Computed values

Q: What does B2GP-PLYP-D3(BJ)//ωB97X-D3(BJ) give for the reaction GaClBr₂(g) + e⁻ → GaBr₂⁺(g) + Cl(g) + 2e⁻ (remark: not checked against measurements)?
A: The thermochemical threshold at 0 K is 11.80 eV.

Q: What does B2GP-PLYP-D3(BJ)//ωB97X-D3(BJ) give for the gas-phase EI fragmentation pathway SiF₃(NH₂) + e⁻ → [SiF₃]⁺ + NH₂ + 2e⁻ (remark: not checked against measurements)?
A: The thermochemical threshold at 0 K is 14.13 eV.